An O atom (bonded to 2 Ga and 1 Zn; 2.74 Å from the defect) at an O vacancy (charge 0; the missing O was bonded to 3 Ga and 1 Zn; nearest metals Ga at 1.6 Å, Ga at 1.7 Å, Ga at 2.1 Å, Zn at 2.4 Å and Ga at 3.1 Å) in amorphous oxide of Ga and Zn in the atomic ratio 1:2 was studied in HSE06 on r2SCAN geometries (remark: such values missed their lab check; a learned potential made the glass), where its C_Q(¹⁷O) equals 4.87 MHz.